Formula & System & Method & Remark & Result \\
\hline
Al$_2$SiO$_5$ with an amorphous structure & reaction Si-O + HF → Si-F + H-O of one molecule with one Si-O bond, one reaction site chosen for a low transition state: 1.57 Å bond, attacked Si 4-fold coordinated by O, leaving O linked to 1 Si and 1 Al at 121° from the bond & transition-state theory on r2SCAN+rVV10 & not checked against measurements; a learned potential made the glass; other bonds change too; the search is unsure in glasses with a metal; rough, as the saddle's unstable mode wasn't resolved; the attacked bond doesn't fully break; no tunnelling or back reaction & log10 of the reaction rate constant k in s⁻¹ at 400 °C, starting from the molecular precursor state beside the bond 12.0; log₁₀ k$_{eff}$ (effective rate per bond in s⁻¹, equilibrium with 1 bar gas, 400 °C) 6.9; log10 of the reaction rate constant k in s⁻¹ at 900 °C, starting from the molecular precursor state beside the bond 12.2; log₁₀ k$_{eff}$ (effective rate per bond in s⁻¹, equilibrium with 1 bar gas, 900 °C) 6.1 \\
outward migration of atomic oxygen at the silicon-terminated (011) surface of IrSi & axes b < a < c, 1.3 O atoms/nm², from its most stable site 2.15 to 4.3 Å deep to that up to 2.15 Å deep & rev-vdW-DF2 + harmonic transition-state theory & not checked against measurements; a whole plane shifted sideways, so it may depend on the slab's size & log₁₀(k/s⁻¹) at 200 °C 7.4; log₁₀(k/s⁻¹) at 300 °C 8.4; log₁₀(k/s⁻¹) at 400 °C 9.0 \\
the gas-phase reaction Zn(N(CH3)2)(C2H5) → ZnH(N(CH3)2) + C2H4 & - & transition-state theory on r2SCAN-D4//PBE0-D3(BJ) with Lindemann falloff & the same calculation in ωB97M-V missed its lab check on main-group rates & log10 of the rate constant in s⁻¹ at 300 °C in 100 Pa of N$_2$ -5.0 \\
Al$_2$O$_3$ with an amorphous structure & reaction Al-O + H2S → Al-SH + H-O of one molecule with one Al-O bond, attack on the Al of an AlO4 unit at one 1.77 Å bond chosen for a low saddle point, leaving O shared by 3 Al at 91° and 138° to that bond & transition-state theory on r2SCAN+rVV10 & not checked against measurements; a learned potential made the glass; other bonds change too; may be several orders of magnitude too high; the search is unsure in glasses with a metal; the attacked bond doesn't fully break; no tunnelling or back reaction & log10 of the reaction rate constant k in s⁻¹ at 25 °C, starting from the molecular precursor state beside the bond 8.4; log₁₀ k$_{eff}$ (effective rate per bond in s⁻¹, equilibrium with 1 bar gas, 25 °C) -10.1 \\
SrTiO$_3$ with an amorphous structure & reaction Sr-O + H2O → Sr-OH + H-O of one molecule with one Sr-O bond, at one 2.41 Å bond picked for a low product, with the attacked Sr bonded to 7 O, and the leaving O to 1 Ti and 3 Sr at angles of 98°, 112° and 116° to the bond & transition-state theory on r2SCAN+rVV10 & not checked against measurements; a learned potential made the glass; other bonds change too; the search is unsure in glasses with a metal; the attacked bond doesn't fully break; no tunnelling or back reaction & log10 of the reaction rate constant k in s⁻¹ at 400 °C, starting from the molecular precursor state beside the bond 8.8; log₁₀ k$_{eff}$ (effective rate per bond in s⁻¹, equilibrium with 1 bar gas, 400 °C) 8.7; log10 of the reaction rate constant k in s⁻¹ at 900 °C, starting from the molecular precursor state beside the bond 10.6; log₁₀ k$_{eff}$ (effective rate per bond in s⁻¹, equilibrium with 1 bar gas, 900 °C) 7.2 \\
F ingress at the Si-terminated (111) face of TiSi$_2$ (C54) & axes a < b < c, the most weakly bound atom of an adsorbed layer of 10.3 F atoms/nm² (7 per cell), with the others left on the surface, from its most stable site on the surface to that up to 2.15 Å deep & BEEF-vdW + harmonic transition-state theory on rescaled rev-vdW-DF2 geometries and vibrations & not checked against measurements; the clean surface is partly reconstructed; the layer reconstructs the surface, and other reconstructions may be lower; a whole plane shifted sideways, so it may depend on the slab's size; the saddle leads to a state with a displaced host atom & log₁₀(k/s⁻¹) at 200 °C -32.5; log₁₀(k/s⁻¹) at 300 °C -24.5; log₁₀(k/s⁻¹) at 400 °C -19.0 \\
MgSiO$_3$ with an amorphous structure & reaction Si-O + NH3 → Si-NH2 + H-O of one molecule with one Si-O bond, at one 1.56 Å bond picked for a low transition state and for a low product, with the attacked Si bonded to 4 O, and the leaving O to 1 Si and 1 Mg at an angle of 135° to the bond & transition-state theory on r2SCAN+rVV10 & not checked against measurements; a learned potential made the glass; other bonds change too; may be several orders of magnitude too high; the search is unsure in glasses with a metal; includes the molecule's move from another atom, where it may react more easily; the attacked bond doesn't fully break; a higher saddle may lie on the way; no tunnelling or back reaction & log10 of the reaction rate constant k in s⁻¹ at 25 °C, starting from the molecular precursor state beside the bond -11.6 \\
outward migration of oxygen at Ta(110) & absorbed O (up to 2.15 Å deep) to adsorbed, each in its lowest-energy site, 1.6 atoms/nm² & r2SCAN+rVV10 + harmonic transition-state theory on rescaled rev-vdW-DF2 geometries and vibrations & - & log₁₀(k/s⁻¹) at 200 °C 10.5; log₁₀(k/s⁻¹) at 300 °C 10.9; log₁₀(k/s⁻¹) at 400 °C 11.2 \\